First-principles data

| compound | space group | case | expt. | functional | result |
|---|---|---|---|---|---|
| intermetallic MnNi2 | Immm, orthorhombic | - | - | r2SCAN | magnetization M 0.00 μB/atom |
| GeSeS | Pmmn | - | GeSeS (β): density 3.6 g/cm³ (after shock compression) | r2SCAN | ρ 4.06 g/cm3; decomposition energy ΔE_d (compound minus competing phases) 55 meV atom⁻¹; cohesive energy per atom 3.41 eV atom⁻¹ |
| SrAlSnN3 | Pmc21 | - | - | HSE06 | calculated smallest direct gap 2.42 eV; calculated SOC-corrected band gap 2.39 eV; ρ 5.13 g/cm3; decomposition energy ΔE_d (compound minus competing phases) 65 meV atom⁻¹ |
| InTh5Te4 (indium thorium telluride) | P2/m, monoclinic | - | - | r2SCAN+rVV10 | average volume per atom 28.6 A^3/atom |
| VSbO5 | C2/c, monoclinic | - | - | r2SCAN | ρ 4.16 g/cm3; decomposition energy ΔE_d (compound minus competing phases) -35 meV atom⁻¹; cohesive energy per atom 5.04 eV atom⁻¹ |
| WB3 (tungsten boride) | P63/mmc, hexagonal | - | - | r2SCAN | bulk modulus B 299 GPa |
| LiZnScO3 | Pnma | - | - | HSE06 | calculated energy gap 4.74 eV |
| Ca2La12PtTe13 (calcium lanthanum platinum telluride) | R-3, rhombohedral | - | - | HSE06 | calculated energy gap 0.00 eV |
| Mg3HgSe4 (magnesium mercury selenide) | Pmn21, orthorhombic | - | - | r2SCAN+rVV10 | magnetization M 0.00 μB/atom |
| intermetallic WNiPt | Imm2, orthorhombic | - | - | r2SCAN | formation enthalpy -0.21 eV atom⁻¹ |
| Ac2CdAs2P2 | P21, monoclinic | - | - | r2SCAN | magnetization M 0.00 μB/atom |
| SrLa7Cr4Ru4O24 | P1 | - | - | r2SCAN | modulus of rigidity 77 GPa; Young's modulus E 204 GPa |
| CuMnCrO4 (copper manganese chromium oxide) | P4122, tetragonal | - | - | r2SCAN+U | formation enthalpy -1.81 eV atom⁻¹ |
| Ta15CuC8 | P3m1 | no spin | - | r2SCAN | average volume per atom 13.7 A^3/atom |
| Ag5ScIn4Se10 (silver scandium indium selenide) | I-42d, tetragonal | - | - | r2SCAN+rVV10 | ρ 5.52 g/cm3; decomposition energy ΔE_d (compound minus competing phases) 39 meV atom⁻¹; cohesive energy per atom 3.49 eV atom⁻¹ |
| intermetallic Pd4Hg3Cd | I4/mmm, tetragonal | - | - | r2SCAN | bulk modulus B 129 GPa |
| SrTa2Ru3 | P4/mmm | - | - | r2SCAN | magnetization M 0.00 μB/atom |
| As2Te2Se | R-3m, rhombohedral | - | - | r2SCAN, over all directions | m_e* 0.13 m0 |
| Na3TlCl4 (sodium thallium chloride) | Pm-3m, cubic | - | - | r2SCAN+rVV10 | bulk modulus B 26 GPa |
| Hf4Zr3TiO16 (hafnium zirconium titanium oxide) | P1, triclinic | - | - | r2SCAN | magnetization M 0.00 μB/atom |
| BaFeO3 | I4/mmm | (100) surface | - | r2SCAN | work function Φ 5.39 eV |
| AuSbP2 | I-42d, tetragonal | - | - | r2SCAN | average volume per atom 23.8 A^3/atom |
| MgPH | P4/nmm | - | - | HSE06 | calculated smallest direct gap 1.77 eV |
| AgCuCdGaS4 | I-4, tetragonal | - | - | r2SCAN | average volume per atom 21.3 A^3/atom |